Computed values

Calculations on Hf3RuIr2 (Cmmm) with r²SCAN yield a plasma frequency of 5.32 eV, a rms Fermi velocity of 5.65 ×10⁵ m/s, a resistivity times mean free path of 10.4 ×10⁻¹⁶ Ω m², a lowest plasma frequency of 4.01 eV, a highest plasma frequency of 5.89 eV and a resistivity times mean free path along best axis of 8.61 ×10⁻¹⁶ Ω m².

Calculations on davidlloydite (Zn3(AsO4)2·4H2O) with r²SCAN yield a calculated band gap of 3.82 eV.